DFT results

When Y3ONS2 (space group No. 12) is calculated with r2SCAN, the ε(0) is 14.0.

We ran r2SCAN on Nb2NiRuSn2 (space group No. 122) and found that its ε(0) is 35.4.

When alluaudite-type AgMn3(H2AsO4)(AsO4)2 is calculated with r2SCAN+U and HSE06, the ε(0) is 16.1.

We ran r2SCAN and r2SCAN+rVV10 on AgMg2InSe4 (space group No. 121) and found that its ε(0) is 8.1.

We ran r2SCAN and r2SCAN+rVV10 on RbNdSe2 (space group R-3m) and found that its ε(0) is 12.1.

We ran r2SCAN on YScSi2O7 (space group No. 5) and found that its ε(0) is 9.6.

When ZnBeO2 (space group No. 122) is calculated with r2SCAN, the ε(0) is 8.4.

When HfB2O5 (space group No. 14) is calculated with r2SCAN, the ε(0) is 10.9.

We ran r2SCAN and HSE06 on Y6FeSi2S14 (space group No. 143) and found that its ε(0) is 16.0.

When Gd2O2Se (space group P-3m1) is calculated with r2SCAN and HSE06, the ε(0) is 14.1.

We ran r2SCAN on SrCa2BN3 (space group P4/mmm) and found that its ε(0) is 15.9.

When K2SnAs2S6 (space group No. 147) is calculated with r2SCAN and r2SCAN+rVV10, the ε(0) is 10.3.